Calculated properties

r2SCAN+rVV10//rev-vdW-DF2 gives the elementary step CH$_3$OH* → CH$_2$OH* + H* on F-covered Ir(111) with 3.9 preadsorbed F atoms per nm² (1.03 nm² cell) (remark: the same calculation in rev-vdW-DF2 missed its lab check on clean surfaces' barriers) an activation barrier from the adsorbed reactant of 0.73 eV, a reverse activation barrier from the separately adsorbed products of 0.85 eV and an energy of the transition state less that on the clean surface, both relative to the gas of -0.92 eV.
optB88-vdW//rev-vdW-DF2 predicts that the reaction AlH(dmap)* → Al(dmap)* + H* on Al/Ni-terminated NiAl(110) (dmap: 1-dimethylamino-2-propoxide) (remark: the same calculation in rev-vdW-DF2 missed its lab check) has an activation barrier from the adsorbed reactant of 0.32 eV.
optB88-vdW//rev-vdW-DF2 predicts that the reaction SiH3SiH* → SiH3* + SiH* on Si-terminated tetragonal WSi2(112) (remark: the same calculation in rev-vdW-DF2 missed its lab check) has an activation barrier from the adsorbed reactant of 0.69 eV.
r2SCAN+rVV10//rev-vdW-DF2 gives Al(CH$_3$)$_2$ClI* → Al(CH$_3$)ClI* + CH$_3$* on Al/Sc-terminated Al$_3$Sc(111) (remark: the same calculation in rev-vdW-DF2 missed its lab check; a lower path, on which other bonds change too, may exist; the saddle is mainly another motion than the bond's breaking) an activation barrier from the adsorbed reactant of 1.01 eV.
rev-vdW-DF2 predicts that the elementary step CH$_3$CH$_2$CH$_2$CH$_2$* + * → CH$_3$CH$_2$CH$_2$CH* + H* on Ru(0001) (remark: this method missed its lab check) has an activation barrier from the adsorbed reactant of 0.26 eV.
rev-vdW-DF2 gives SiH$_2$Cl(a) → SiH$_2$(a) + Cl(a) on the Si-terminated (111) face of NiSi$_2$ (remark: this method missed its lab check) an activation barrier from the adsorbed reactant of 0.62 eV.
r2SCAN+rVV10//rev-vdW-DF2 predicts that the dissociation of adsorbed MoN(CO)2 into adsorbed Mo(CO)2 and N on Mo(110) (remark: the same calculation in rev-vdW-DF2 missed its lab check) has an activation barrier from the adsorbed reactant of 0.70 eV.
RPBE//rev-vdW-DF2 gives NHNH* dissociation to 2 NH* on Cu(111) an activation barrier from the adsorbed reactant of 0.86 eV and an energy of the transition state relative to the gas-phase reactant of 0.77 eV.
optB88-vdW//rev-vdW-DF2 gives the elementary step WHCl$_4$* + * → WCl$_4$* + H* on W(110) (remark: the same calculation in rev-vdW-DF2 missed its lab check) an activation barrier from the adsorbed reactant of 0.47 eV.
optB88-vdW//rev-vdW-DF2 gives the dissociation of Mo(HCl)NCl2* into MoNCl2* and HCl* on Mo/N-terminated β-Mo2N(001) (remark: the same calculation in rev-vdW-DF2 missed its lab check; a bond is so stretched that an adsorbate may be little more than its pieces) an activation barrier from the adsorbed reactant of 0.07 eV.
RPBE//rev-vdW-DF2 predicts that Ti(NH$_3$)Cl$_4$* → TiCl$_4$* + NH$_3$* on N/Ti-terminated TiN(100) (remark: only an estimate, as no saddle converged) has an activation barrier from the adsorbed reactant of 0.59 eV.
optB88-vdW//rev-vdW-DF2 gives the reaction SiH2F* → SiHF* + H* on Si-terminated hexagonal MoSi2(10-11) (remark: the same calculation in rev-vdW-DF2 missed its lab check; the surface itself rearranges; a pose with a barely broken bond is lower) an activation barrier from the adsorbed reactant of 0.09 eV.
optB88-vdW//rev-vdW-DF2 predicts that the reaction cyclo[C(CHC)CHCHCHCH]* → CHCHCHC(CH)CHC* on Rh(111) precovered with 3.0 I per nm² (1.01 nm² cell) (remark: the same calculation in rev-vdW-DF2 missed its lab check on clean surfaces' barriers) has an activation barrier from the adsorbed reactant of 1.39 eV, a reverse activation barrier from the adsorbed product of 0.44 eV and an energy of the transition state less that on the clean surface, both relative to the gas of 0.55 eV.
rev-vdW-DF2 gives the elementary step CH$_2$CH* + * → CH$_2$C* + H* on Pt(111) (remark: this method missed its lab check) an activation barrier from the adsorbed reactant of 0.48 eV.
r2SCAN+rVV10//rev-vdW-DF2 predicts that SiF$_2$(a) → SiF(a) + F(a) on the Si-terminated (111) face of TiSi$_2$, Strukturbericht C54 (remark: the same calculation in rev-vdW-DF2 missed its lab check; the surface itself rearranges) has an activation barrier from the adsorbed reactant of 1.01 eV and an energy of the transition state relative to the gas-phase reactant of -0.99 eV.
optB88-vdW//rev-vdW-DF2 predicts that the elementary step CH$_3$CHOH* + * → CH$_2$CHOH* + H* on Co(0001) (remark: the same calculation in rev-vdW-DF2 missed its lab check) has an activation barrier from the adsorbed reactant of 0.46 eV.
rev-vdW-DF2 predicts that the surface reaction SiHF$_3$* → SiF$_3$* + H* on the Si-terminated PtSi(011) surface (axes b < a < c) (remark: this method missed its lab check) has an activation barrier from the adsorbed reactant of 0.40 eV and an energy of the transition state relative to the gas-phase reactant of 0.18 eV.
RPBE//rev-vdW-DF2 predicts that the reaction CH2CCCCH2* → CH2CCCCH* + H* on Co/Si-terminated CoSi2(110) has an activation barrier from the adsorbed reactant of 0.75 eV and an energy of the transition state relative to the gas-phase reactant of -1.11 eV.
r2SCAN+rVV10//rev-vdW-DF2 predicts that the reaction SiIN(CH3)2* → N(CH3)2* + SiI* on Si-terminated Mo3Si(110) (remark: the same calculation in rev-vdW-DF2 missed its lab check) has an activation barrier from the adsorbed reactant of 0.66 eV.
rev-vdW-DF2 gives CH$_3$CCH(ads) → CH$_2$CCH(ads) + H(ads) on ε-TaN(10-11) (N termination) (remark: this method missed its lab check) an activation barrier from the adsorbed reactant of 0.49 eV and an energy of the transition state relative to the gas-phase reactant of -3.04 eV.
r2SCAN+rVV10//rev-vdW-DF2 predicts that the elementary step AlH(CH$_3$)F* + * → AlHF* + CH$_3$* on Al-terminated Al$_3$Ta(110) (remark: the same calculation in rev-vdW-DF2 missed its lab check) has an activation barrier from the adsorbed reactant of 0.98 eV and an energy of the transition state relative to the gas-phase reactant of -1.34 eV.
optB88-vdW//rev-vdW-DF2 gives CH$_3$C(NH)NH$_2$* dissociation to CH$_3$C(N)NH$_2$* + H* on the CoAl(110) surface exposing both Al and Co (remark: the same calculation in rev-vdW-DF2 missed its lab check) an activation barrier from the adsorbed reactant of 0.49 eV and an energy of the transition state relative to the gas-phase reactant of -1.22 eV.
optB88-vdW//rev-vdW-DF2 gives the reaction Al(C2H5)2(Cp)* → Al(C2H5)(Cp)* + C2H5* on Al/Ir-terminated IrAl(110) (remark: the same calculation in rev-vdW-DF2 missed its lab check) an activation barrier from the adsorbed reactant of 0.55 eV and an energy of the transition state relative to the gas-phase reactant of -2.45 eV.
optB88-vdW//rev-vdW-DF2 predicts that the reaction Ti(CH3)2Cl2* → Ti(CH3)Cl2* + CH3* on Al-terminated γ-TiAl(110) (remark: the same calculation in rev-vdW-DF2 missed its lab check) has an activation barrier from the adsorbed reactant of 0.74 eV.